Q: What does rigid-ion Morse (force field) give for rock-salt ZnO (Fm-3m, No. 225)?
A: The total energy per atom referenced to the zinc-blende (B3) structure is -77.67 meV/atom.

Q: What does LDA (VWN) give for ZnSe (P63/mmc, No. 194) (remark: doubtful: it includes the strain energy of another functional's geometry)?
A: The total energy per atom referenced to the zinc-blende (B3) structure is 275.5 meV/atom.

Q: What does DFT-LDA give for AlSb (Cmcm, No. 63) (remark: doubtful: it includes the strain energy of another functional's geometry)?
A: The total energy per atom referenced to the zinc-blende (B3) structure is 138.7 meV/atom.

Task: estimate the PBE+D3(BJ) result for wurtzite CdS (P63mc).
Answer: total energy per atom referenced to the zinc-blende (B3) structure -1.02 meV/atom

Q: What does GGA-PBE give for 2H-GaP?
A: The total energy per atom referenced to the zinc-blende (B3) structure is 8.69 meV/atom.

Q: What does GFN1-xTB (tight binding) give for InP (R-3m, No. 166)?
A: The total energy per atom referenced to the zinc-blende (B3) structure is 64.93 meV/atom.

Q: What does revPBE give for NaCl-type HgO?
A: The total energy per atom referenced to the zinc-blende (B3) structure is -38.89 meV/atom.

Task: estimate the DFT-LDA result for NiAs-type MgSe (P63/mmc) (remark: doubtful: it includes the strain energy of another functional's geometry).
Answer: total energy per atom referenced to the zinc-blende (B3) structure -47.90 meV/atom